First-principles data

We ran r2SCAN+rVV10 on LiPb2YSe4 (P2/m) and found that its electron effective mass m_e* along the b direction is 0.21 m_0, its electron effective mass along a direction 11° from the reciprocal axis c* is 1.1 m_0 and its m_e* (11° from [100]) is 4.9 m_0.

When WP₅O₁₅ (P2₁/m, no. 11) is calculated with r2SCAN+U+rVV10, the electron effective mass along c is 6.5 m_0.

We ran r2SCAN+rVV10 on Pm₂Cl₃ (C2/m, no. 12) and found that its electron effective mass m_e* along the b direction is 0.97 m_0, its electron effective mass along a direction 11° from the reciprocal axis c* is 1.6 m_0 and its m_e* (11° from [100]) is 5.4 m_0.

We ran r2SCAN on Ca₃NCl₃ (P2₁/m, no. 11) and found that its electron effective mass m_e* along the b direction is 0.51 m_0, its electron effective mass m_e* along the a direction is 0.55 m_0 and its conduction-band effective mass normal to the (001) plane is 3.4 m_0.